Computed values

Within r2SCAN, a Sc(Mg)-Li(Mg) pair in MgO (charge state 0) (remark: such values missed their lab check) is found to have an initial-state contribution to the O 1s XPS binding-energy shift from the pristine crystal, averaged over 2 atoms 1.5 Å from the defect centre of 0.21 eV, an initial-state O 1s core-level binding energy shift relative to the pristine crystal, averaged over 2 atoms at 2.6 Å from the defect center (lower value of 2 inequivalent site types at that distance) of -0.38 eV, an initial-state O 1s core-level binding energy shift relative to the pristine crystal, averaged over 2 atoms at 2.6 Å from the defect center (higher value of 2 inequivalent site types at that distance) of 0.53 eV, an initial-state contribution to the O 1s XPS binding-energy shift from the pristine crystal, averaged over 2 atoms 3.3 Å from the defect centre of -0.42 eV and an initial-state contribution to the O 1s XPS binding-energy shift from the pristine crystal, averaged over 2 atoms 3.4 Å from the defect centre of 0.45 eV.
Within r2SCAN, a Cu(i)-B(Si) pair in alpha-quartz SiO2 (space group P3_221, No. 154) (charge state 0) (remark: such values missed their lab check) is found to have an initial-state chemical shift of the oxygen 1s binding energy for one atom 3.1 Å from the centre of the defect, referenced to the perfect lattice of 0.24 eV, an initial-state chemical shift of the oxygen 1s binding energy for one atom 3.2 Å from the centre of the defect, referenced to the perfect lattice of 1.21 eV, an initial-state chemical shift of the oxygen 1s binding energy for one atom 3.3 Å from the centre of the defect, referenced to the perfect lattice of 0.05 eV, an initial-state chemical shift of the oxygen 1s binding energy for one atom 3.4 Å from the centre of the defect, referenced to the perfect lattice of 0.66 eV, an initial-state chemical shift of the silicon 2p binding energy for one atom 3.5 Å from the centre of the defect, referenced to the perfect lattice of -0.32 eV and an initial-state chemical shift of the silicon 2p binding energy for one atom 3.6 Å from the centre of the defect, referenced to the perfect lattice of 0.41 eV.
An Y(Al)-C(Al) pair in α-Al2O3 (space group R-3c, No. 167) (charge state +1) was studied in r2SCAN (remark: such values missed their lab check), where its initial-state chemical shift of the oxygen 1s binding energy for one atom 4.1 Å from the centre of the defect, referenced to the perfect lattice equals 0.53 eV.
Sr(Hf) in ZrHfO4 (space group Pc, No. 7) (polar orthorhombic, layer-by-layer Hf/Zr ordering on (001), defect charge 0) was studied in r2SCAN (remark: such values missed their lab check), where its initial-state chemical shift of the oxygen 1s binding energy for one atom 2.3 Å from the centre of the defect, referenced to the perfect lattice equals -0.45 eV, its initial-state O 1s core-level binding energy shift relative to the pristine crystal, averaged over 2 atoms at 2.4 Å from the defect center (lower value of 2 inequivalent site types at that distance) equals -0.48 eV, its O 1s BE(defective) − BE(pristine), initial state only, single atom, higher-valued of 2 kinds of site at 2.4 Å from the defect centre equals -0.33 eV, its initial-state chemical shift of the oxygen 1s binding energy for one atom 2.5 Å from the centre of the defect, referenced to the perfect lattice equals -0.58 eV, its O 1s binding energy shift from the defect-free crystal in the initial-state approximation, for one atom 2.6 Å from the defect centre (lower value of 2 site types at this distance) equals -0.42 eV and its O 1s BE(defective) − BE(pristine), initial state only, single atom, higher-valued of 2 kinds of site at 2.6 Å from the defect centre equals 3.11 eV.
Be on Ga's site next to Hf on Ga's site in β-Ga2O3 (space group C2/m) (charge 0, on the Ga site with 6 O at 1.94 to 2.08 Å and the Ga site with 4 O at 1.84 to 1.87 Å) was studied in r2SCAN (remark: such values missed their lab check), where its initial-state contribution to the O 1s XPS binding-energy shift from the pristine crystal, averaged over 2 atoms 3.1 Å from the defect centre equals 0.12 eV and its initial-state chemical shift of the oxygen 1s binding energy for one atom 3.8 Å from the centre of the defect, referenced to the perfect lattice equals 0.03 eV.
Within r2SCAN, Al on La's site next to a vacancy of La in hexagonal La2O3 (space group P-3m1) (charge -3) (remark: such values missed their lab check) is found to have an initial-state chemical shift of the oxygen 1s binding energy for one atom 4.3 Å from the centre of the defect, referenced to the perfect lattice of -0.64 eV, an initial-state chemical shift of the oxygen 1s binding energy for one atom 4.4 Å from the centre of the defect, referenced to the perfect lattice of -0.59 eV, an initial-state chemical shift of the oxygen 1s binding energy for one atom 4.6 Å from the centre of the defect, referenced to the perfect lattice of -0.58 eV, an initial-state chemical shift of the oxygen 1s binding energy for one atom 4.8 Å from the centre of the defect, referenced to the perfect lattice of -0.22 eV and an initial-state chemical shift of the oxygen 1s binding energy for one atom 5.2 Å from the centre of the defect, referenced to the perfect lattice of -0.54 eV.
A Zn(In)-Si(In) pair in cubic In2O3 (charge state 0, at the In site coordinated by 6 O at 2.13–2.23 Å) was studied in r2SCAN (remark: such values missed their lab check), where its initial-state chemical shift of the oxygen 1s binding energy for one atom 3.2 Å from the centre of the defect, referenced to the perfect lattice equals -0.71 eV, its O 1s binding energy shift from the defect-free crystal in the initial-state approximation, for one atom 3.6 Å from the defect centre (lower value of 2 site types at this distance) equals -0.74 eV, its O 1s BE(defective) − BE(pristine), initial state only, single atom, higher-valued of 2 kinds of site at 3.6 Å from the defect centre equals 0.27 eV, its initial-state chemical shift of the oxygen 1s binding energy for one atom 3.7 Å from the centre of the defect, referenced to the perfect lattice equals -0.35 eV and its initial-state chemical shift of the oxygen 1s binding energy for one atom 4.0 Å from the centre of the defect, referenced to the perfect lattice equals -0.32 eV.
A V(Al)-N(O) pair in rhombohedral AlLaO3 (charge state +2) was studied in r2SCAN (remark: such values missed their lab check), where its initial-state chemical shift of the oxygen 1s binding energy for one atom 4.4 Å from the centre of the defect, referenced to the perfect lattice equals 0.55 eV.
A V(O)-V(Ge) pair in alpha-quartz GeO2 (space group P3_121, No. 152) (charge state -2) was studied in r2SCAN (remark: such values missed their lab check; an unsure alignment), where its initial-state chemical shift of the oxygen 1s binding energy for one atom 6.4 Å from the centre of the defect, referenced to the perfect lattice equals -1.65 eV and its initial-state chemical shift of the oxygen 1s binding energy for one atom 6.8 Å from the centre of the defect, referenced to the perfect lattice equals -1.54 eV.
A Si(Hf)-Sc(Hf) pair in baddeleyite-type HfO2 (charge state -1) was studied in r2SCAN (remark: such values missed their lab check), where its initial-state chemical shift of the oxygen 1s binding energy for one atom 4.3 Å from the centre of the defect, referenced to the perfect lattice equals -0.81 eV.
A H(i)-Hf(Zr) pair in m-ZrO2 (charge state +1) was studied in r2SCAN (remark: such values missed their lab check), where its initial-state chemical shift of the oxygen 1s binding energy for one atom 3.0 Å from the centre of the defect, referenced to the perfect lattice equals 0.21 eV, its O 1s binding energy shift from the defect-free crystal in the initial-state approximation, for one atom 3.1 Å from the defect centre (lower value of 2 site types at this distance) equals 0.14 eV, its O 1s BE(defective) − BE(pristine), initial state only, single atom, higher-valued of 2 kinds of site at 3.1 Å from the defect centre equals 0.28 eV, its initial-state chemical shift of the oxygen 1s binding energy for one atom 3.5 Å from the centre of the defect, referenced to the perfect lattice equals 0.16 eV, its initial-state contribution to the O 1s XPS binding-energy shift from the pristine crystal, averaged over 2 atoms 3.6 Å from the defect centre equals 0.23 eV and its initial-state chemical shift of the oxygen 1s binding energy for one atom 4.5 Å from the centre of the defect, referenced to the perfect lattice equals 0.25 eV.
Within r2SCAN, Al on Sc's site next to Zr on Sc's site in cubic Sc2O3 (space group Ia-3) (charge +1, on the Sc site with 6 O at 2.12 Å and the Sc site with 6 O at 2.08 to 2.16 Å) (remark: such values missed their lab check) is found to have an initial-state chemical shift of the oxygen 1s binding energy for one atom 3.0 Å from the centre of the defect, referenced to the perfect lattice of 0.05 eV, an O 1s binding energy shift from the defect-free crystal in the initial-state approximation, for one atom 3.7 Å from the defect centre (lower value of 2 site types at this distance) of 0.05 eV, an O 1s BE(defective) − BE(pristine), initial state only, single atom, higher-valued of 2 kinds of site at 3.7 Å from the defect centre of 0.56 eV and an initial-state chemical shift of the oxygen 1s binding energy for one atom 3.8 Å from the centre of the defect, referenced to the perfect lattice of 0.47 eV.